Calculated properties

Calculations on ordered Sr<sub>0.5</sub>Ca<sub>1.5</sub>Ga in P4mm, no. 99 with r2SCAN yield a Drude plasma energy (mean over directions) of 3.992 eV, a Drude plasma energy (in the basal plane) of 4.261 eV, a Drude plasma energy (along c) of 3.391 eV, a resistivity times mean free path, ρλ (mean over directions) of 18.98 10⁻¹⁶ Ω m², a resistivity times mean free path, ρλ (in the basal plane) of 17.41 10⁻¹⁶ Ω m² and a resistivity times mean free path, ρλ (along c) of 23.16 10⁻¹⁶ Ω m².
Calculations on Ni3S in Cmcm (+1.5% biaxial strain in the (001) plane) with r2SCAN yield a lattice constant a of 6.766 Å, a lattice constant b of 5.014 Å, a lattice constant c of 5.483 Å, a density of 7.432 g/cm³, a mean distance to the nearest neighbour of 2.154 Å and a shortest distance from Ni to its first shell of neighbours of 2.125 Å.
Calculations on TaAu in P4/nmm with HSE06 yield a volume of 17.5 Å³/atom.
Calculations on AlW<sub>2</sub> in I4/mcm, no. 140 with PET-OMat-S (machine-learned potential) yield a bulk modulus of 219 GPa.
With SevenNet-0 (machine-learned potential), we obtain for La2PdSi in Amm2 a bulk modulus of 62 GPa.
Calculations on Zn<sub>2</sub>Mg<sub>4</sub>S<sub>4</sub>TeSe in Cm, no. 8 with PBEsol yield a formation energy of -1.09 eV/atom.
With PET-OMAD-S (machine-learned potential), we obtain for CaNbNO2 in P4mm a lowest optical phonon at the zone centre (negative if imaginary) of 133.0 cm⁻¹.
With PBEsol+SOC, we obtain for CuTi<sub>2</sub>Zr in P4/mmm, no. 123 a density of states within about 0.2 eV of the Fermi level of 1.054 states/eV per atom and a mean Fermi velocity of 2.027 10⁵ m/s.
Calculations on Fe<sub>2</sub>BaPAs in I4mm, no. 107 (ε_[100] = -0.75%, uniaxial) with PET-OMat-S (machine-learned potential) yield a lowest optical phonon at the zone centre (negative if imaginary) of 89.16 cm⁻¹.
With PET-MAD-S 1.6 (machine-learned potential), we obtain for BaN<sub>6</sub> in Fddd, no. 70 a volume of 17.3 Å³/atom.
With HSE06, we obtain for ordered Cd<sub>0.5</sub>Hg<sub>0.25</sub>Zn<sub>0.25</sub>S<sub>0.25</sub>Te<sub>0.75</sub> in Amm2, no. 38 a computed smallest direct gap of 0.584 eV.
With MACE-MPA-0 (machine-learned potential), we obtain for Ti4GaSi in I422 a lowest optical phonon at the zone centre (negative if imaginary) of 80.91 cm⁻¹.